| crystal | symmetry | case | theory | remark | result |
|---|---|---|---|---|---|
| SrMnNiAs<sub>2</sub> | I-4m2, #119 | Co<sub>Mn</sub>, site fraction 1/5 | vdW-DF-C09 | - | density of states within about 0.4 eV of the Fermi level 0.754 states/eV per atom; spin polarisation near the Fermi level 13.16 %; net spin moment of the cell 12.52 μB; largest spin moment on one atom 3.054 μB |
| CaPd2Au10 | P-1 | neutral Pd interstitial, 26-atom cell | HSE12s | - | density of states within about 0.4 eV of the Fermi level 0.257 states/eV per atom |
| Hf2Pt12AlGa | I4/mmm | - | DFT-r2SCAN | - | density of states within about 0.4 eV of the Fermi level 0.465 states/eV per atom; energy of mixing from HfPt6Ga and HfPt6Al in the P4/mmm structure 0.597 meV/atom |
| FeB-type hafnium monosilicide | - | - | DFT-PBEsol | - | density of states within about 0.4 eV of the Fermi level 0.273 states/eV per atom |
| BaPdRhCd | Pmn2<sub>1</sub>, #31 | - | DFT-HSE06 | - | density of states within about 0.4 eV of the Fermi level 0.432 states/eV per atom |
| YRu<sub>2</sub>CP | Cmcm, #63 | - | DFT-PBEsol | - | density of states within about 0.4 eV of the Fermi level 0.361 states/eV per atom |
| Y<sub>4</sub>PdGa<sub>12</sub> | Im-3m, #229 | Sc<sub>Y</sub>, 25% Sc doping | TM | - | density of states within about 0.4 eV of the Fermi level 0.274 states/eV per atom |
| NbPd<sub>9</sub>Ag<sub>2</sub> | P4/mmm, #123 | - | SCAN+rVV10 | - | density of states within about 0.4 eV of the Fermi level 0.781 states/eV per atom |
| A15 triniobium germanide | - | Mg<sub>Nb</sub>, 4.17% Mg doping | DFT-HSE06 | - | density of states within about 0.4 eV of the Fermi level 0.681 states/eV per atom |
| Ca<sub>2</sub>ScAg<sub>3</sub> | P4/mmm, #123 | Va<sub>Ca</sub><sup>0</sup>, periodic cell with 24 atoms | HISS | - | density of states within about 0.4 eV of the Fermi level 0.544 states/eV per atom |
| Hf<sub>3</sub>S<sub>5</sub>Te | P3m1, #156 | Cl<sub>S</sub> (site 3 of 5), site fraction 1/20 | GAM | - | density of states within about 0.4 eV of the Fermi level 0.287 states/eV per atom |
| FrAlGe | P4/nmm | Si substituting for Ge, 1 in 8 | DFT-r2SCAN | doubtful | density of states within about 0.4 eV of the Fermi level 0.144 states/eV per atom |
| C15 ytterbium dialuminide | - | Si<sub>Al</sub>, site fraction 1/16 | r2SCAN+rVV10 | doubtful | density of states within about 0.4 eV of the Fermi level 3.033 states/eV per atom |
| Sr<sub>2</sub>Rh<sub>4</sub>AgSn<sub>3</sub> | P-4m2, #115 | Va<sub>Sn</sub><sup>0</sup> (4-fold site), periodic cell with 30 atoms | DFT-r2SCAN | - | density of states within about 0.4 eV of the Fermi level 0.415 states/eV per atom |
| Sc<sub>4</sub>CS<sub>3</sub> | I4/mmm, #139 | - | r2SCAN+SOC | - | density of states within about 0.4 eV of the Fermi level 0.347 states/eV per atom |
| CaScBi<sub>2</sub> | R-3m, #166 | - | DFT-PBEsol | - | density of states within about 0.4 eV of the Fermi level 0.584 states/eV per atom |
| Ca<sub>2</sub>Cu<sub>4</sub>Si<sub>3</sub>P | P4mm, #99 | - | DFT-HSE06 | - | density of states within about 0.4 eV of the Fermi level 0.202 states/eV per atom |
| U<sub>2</sub>RhC<sub>2</sub> | I4/mmm, #139 | Si<sub>C</sub>, site fraction 1/10 | DFT-HSE06 | - | density of states within about 0.4 eV of the Fermi level 0.380 states/eV per atom; spin polarisation near the Fermi level 29.27 %; net spin moment of the cell 12.23 μB; largest spin moment on one atom 1.754 μB |
| AgCu<sub>2</sub>BiSe<sub>4</sub> | Fmm2, #42 | - | OFR2 | - | density of states within about 0.4 eV of the Fermi level 0.608 states/eV per atom |
| W2RuB2 | P4/mbm | neutral B vacancy, 30-atom cell | OFR2 | - | density of states within about 0.4 eV of the Fermi level 0.611 states/eV per atom |
| Zr3Ti2NbSn2Pb | Amm2 | - | DFT-HSE06 | - | density of states within about 0.4 eV of the Fermi level 0.405 states/eV per atom; energy of mixing from Zr3Ti3Sn2Pb and Zr3Nb3Sn2Pb in the P-62m structure -25.14 meV/atom |
| CsCl-type RhIn | - | Ta<sub>Rh</sub>, 6.25% Ta doping | DFT (LDA) | - | density of states within about 0.4 eV of the Fermi level 0.550 states/eV per atom |
| Ti<sub>2</sub>Nb<sub>4</sub>N<sub>3</sub> | Cm, #8 | - | DFT-HSE06 | - | density of states within about 0.4 eV of the Fermi level 0.285 states/eV per atom |
| Zr<sub>5</sub>Al<sub>2</sub>Sb | Fmmm, #69 | - | optPBE-vdW | - | density of states within about 0.4 eV of the Fermi level 1.153 states/eV per atom |
| Li<sub>2</sub>Ti<sub>2</sub>Pt<sub>2</sub>AlGa | P4mm, #99 | - | DFT-HSE06 | - | density of states within about 0.4 eV of the Fermi level 0.325 states/eV per atom |
| FeCo8Ni3 | P-31m | neutral Co-on-Ni antisite (site 2 of 2), 36-atom cell | DFT (LDA) | - | density of states within about 0.4 eV of the Fermi level 1.256 states/eV per atom; spin polarisation near the Fermi level -47.38 %; net spin moment of the cell 52.22 μB; largest spin moment on one atom 2.337 μB |
| kagome metal potassium vanadium antimonide | - | - | LAK | - | density of states within about 0.4 eV of the Fermi level 0.544 states/eV per atom |
| Y2Ni3ZnGa4 | P-4m2 | neutral Ni-on-Y antisite, 30-atom cell | DFT-PBEsol | - | density of states within about 0.4 eV of the Fermi level 0.622 states/eV per atom |
| CsCl-type TiCo | - | Bi<sub>Ti</sub>, site fraction 1/16 | DFT-r2SCAN | - | density of states within about 0.4 eV of the Fermi level 0.606 states/eV per atom; spin polarisation near the Fermi level 67.63 %; net spin moment of the cell 15.88 μB; largest spin moment on one atom 1.463 μB |
| WP2 | C2/m | Sn substituting for W, 1 in 12 | optB88-vdW | - | density of states within about 0.4 eV of the Fermi level 0.360 states/eV per atom |
| Ba<sub>3</sub>MnN<sub>3</sub> | P6<sub>3</sub>/m, #176 | Sr<sub>Ba</sub>, site fraction 1/12 | DFT-PBEsol | - | density of states within about 0.4 eV of the Fermi level 0.498 states/eV per atom; spin polarisation near the Fermi level 46.18 %; largest spin moment on one atom 0.758 μB |
| D019 MoIr<sub>3</sub> | - | Ti<sub>Ir</sub>, site fraction 1/18 | DFT-HSE06 | - | density of states within about 0.4 eV of the Fermi level 0.522 states/eV per atom |